First-principles data

Task: estimate the RPBE result for Ta3NiSi4 [Pm] (-4.5% biaxial strain in the (001) plane, other dimensions held) (remark: doubtful: the average over energy may be far from the value at the Fermi level itself, and can even change the other way).
Answer: DOS near EF (about ±0.2 eV) 0.405 states/eV per atom

Q: What does DFT-LDA give for TiV2 [Fd-3m]?
A: The DOS near EF (about ±0.2 eV) is 2.384 states/eV per atom.